Computed values

(101)-oriented alpha-cristobalite SiO2 with 4.9 Q3 Si-OH surface sites per nm², band of the rock of CH3 bonded to C (mixed with the skeletal bend at N bonded to two C and Hf; the 7th highest in wavenumber of 7 such; one mode per cell) at the reacting site after the step O-H* + Hf(NEt2)4 → O-Hf(NEt2)3* + HNEt2, 1.6 nm² supercell; rev-vdW-DF2 (remark: such values missed their lab check in r2SCAN+rVV10; the product may have lower forms; less sure, as it couples to atoms that were held); harmonic frequency: 362 cm⁻¹